## interstitial O near the interface of amorphous HfO2 on monolayer WS2, 0.1 Å into the monolayer WS2 from interface 1, bonded to 1 S at charge 0, bonded to 1 H + 1 Hf at charge -2
HSE06+D3(BJ) results
remark: one site in one model; a metastable level; the defect moves or rebonds away from this site; its depth differs with its charge; this method missed its lab check
Fermi level at the -1/-2 charge-state crossover, relative to the monolayer WS₂ VBM: 0.09 eV
depth of the (-1/-2) trap level below the conduction band edge of monolayer WS₂: 1.97 eV
E_t − E_v (-1/-2), a-HfO₂: 1.35 eV
energy from the -1/-2 transition level up to the amorphous HfO₂ CBM: 4.20 eV